Computed values

LDA run on Mo3S4Se2, As replacing S (site 4 of 4) in a sheet, 1/12 substitution finished: lattice constant a = 3.163 Å, lattice constant b = 16.42 Å, height between the outermost atoms = 3.482 Å, mean distance from the doped site to its 3 nearest neighbours = 2.556 Å, change in area per atom = 0.088 %
PBEsol run on La3TiO6 (No. 189) finished: volume = 19.8 Å³/atom